Calculated properties

compound	symmetry	case	theory	remark	result
rhombohedral HgSiO3	R-3c	-	MACE-MPA-0 (machine-learned potential)	-	compression modulus 215 GPa
triclinic SrAu10Zn2	P-1	neutral Au-site vacancy (VAu) (site 3 of 6), relative to the pure elements, supercell of 26 atoms	DFT (PBEsol)	-	energy of formation 0.82 eV
orthorhombic CaPd2Sb (110)	Pnma	slab thickness = 7.8 Å	HISS	-	computed E_g 0.00 eV
cubic PdAuIn2 (110)	Fm-3m	slab thickness = 9.4 Å	hybrid DFT (HSE06)	doubtful	average DOS within approximately ±0.2 eV of the Fermi level 0.329 states/eV per atom
monoclinic Sc5Cu2	C2/c	neutral Cu-site vacancy (VCu), 28-atom supercell	DFT (r2SCAN)	-	mean radial displacement of the defect's first coordination shell (positive outward) -0.045 angstrom; maximum atomic displacement in the host lattice 0.759 angstrom
orthorhombic La2ZrScBiSb	Imm2	-	DFT (r2SCAN)	-	computed E_g 0.00 eV
Co2Ni2Cu	-	(10-10) film, about 8 Å thick (on the ordered crystal's own axes), with Ir for the outermost Ni	HSE12s	doubtful	WF 4.38 eV
tetragonal Sr2ZnO2I2	I4/mmm	sheet, 2 layers thick	HISS+SOC	-	VBM depth below vacuum 6.68 eV
orthorhombic Sr3Ti2RuO9	Cmmm	-	DFT-LDA	-	average DOS within approximately ±0.4 eV of the Fermi level 0.261 states/eV per atom; spin polarisation near the Fermi level -1.27 %; maximum site-projected spin moment 0.328 μ_B
W2MoAl8	C2/m	Cd substituting for Al (next to 7 Al and 5 W), 1 in 24	DFT (r2SCAN)	-	unit-cell parameter a 9.183 angstrom; lattice parameter b 3.682 angstrom; unit cell dimension c 10.00 angstrom; avg. dopant–NN distance (12 neighbors) 2.846 angstrom; volumetric strain based on volume per atom 1.074 %
Ba6PtAu2P	R3	neutral Au vacancy (site 2 of 2), 40-atom cell, from the pure elements	DFT (r2SCAN)	-	energy of formation 1.33 eV
tetragonal RuPt2CuAl8	P422	-	DFT-LDA	-	average DOS within approximately ±0.4 eV of the Fermi level 0.424 states/eV per atom
rhombohedral CuFeSb	R3m	-	SevenNet-l3i5 (machine-learned potential)	without LO-TO splitting	highest Γ-point phonon frequency 202 cm-1
hexagonal FrZnAs	P63/mmc	-	B3LYP	-	computed largest gap near E_F 0.995 eV; computed occupied-unoccupied gap 0.995 eV
ε-Fe5Al8	-	-	PBEsol+DMFT	-	largest lasting magnetic moment of any d shell in the paramagnetic regime 1.298 μ_B; maximum instantaneous local moment of a d shell 2.049 μ_B
Bi3NbO7	C2221	neutral Nb vacancy, 44-atom cell	DFT (r2SCAN)	-	mean radial displacement of the defect's first coordination shell (positive outward) 0.453 angstrom; maximum atomic displacement in the host lattice 0.743 angstrom
CaPt3P	I4mm	(100) surface, 8.0 Å film	DFT (r2SCAN)	-	surface energy per unit area 1.21 J m-2
monoclinic YCuS2	P21/c	neutral Cu-site vacancy (VCu), relative to the pure elements, supercell of 32 atoms	hybrid DFT (HSE06)	doubtful: it includes the strain energy of another functional's geometry	energy of formation 1.32 eV
monoclinic K2N2Cl	C2/m	-	DFT (PBEsol)	-	computed E_g 0.00 eV
tetragonal CrRh2 (101)	I4/mmm	slab thickness = 12.9 Å	r2SCAN+rVV10	doubtful: it includes the strain energy of another functional's geometry	surface energy per unit area 2.95 J m-2
rhombohedral Rb2SrCr2O8	R-3m	-	hybrid DFT (HSE06)	-	computed E_g 4.51 eV
monoclinic Sr2VN3 (001)	C2/c	slab thickness = 18.3 Å	rMS-RPBEl	-	VBM depth below vacuum 3.64 eV
monoclinic La2C2O (010)	C2/c	slab thickness = 4.3 Å	DFT-LDA	-	WF 2.04 eV
titanite-type CaGe2O5	C2/c	Si substituting for Ge (6-fold site), 1 in 8	DFT (PBEsol)	-	substitutional energy -2.85 eV
tetragonal In2AsSb (100)	P4/nmm	slab thickness = 8.5 Å	hybrid DFT (HSE06)	doubtful: it includes the strain energy of another functional's geometry	surface energy per unit area 0.34 J m-2
BeCdHgTe3	Cm	neutral H interstitial, 36-atom cell, from the pure elements	DFT (PBEsol)	doubtful	energy of formation 1.50 eV
monoclinic ZrTaW2C4 (010)	P21/m	slab thickness = 7.8 Å	r2SCAN+SOC	-	WF 3.97 eV
Ba2AuIn3Al4	P-4m2	neutral N interstitial, 30-atom cell	DFT (PBEsol)	-	average DOS within approximately ±0.4 eV of the Fermi level 0.355 states/eV per atom
tetragonal MgPtIn (110)	I4mm	slab thickness = 14.7 Å	hybrid DFT (HSE06)	-	computed E_g 0.00 eV
monoclinic indium digermanate	-	Mn on the Ge site (MnGe), substitution level 1/6	r2SCAN+rVV10	-	substitutional energy 0.70 eV
NbPt3	-	(100) film, thickness: approx. 9 Å	hybrid DFT (HSE06)	-	computed E_g 0.00 eV
tetragonal NpOSe	P4/nmm	neutral Np-site vacancy (VNp), 24-atom supercell	DFT (PBEsol)	-	total spin moment m_s of the cell 17.25 μ_B; maximum site-projected spin moment 2.352 μ_B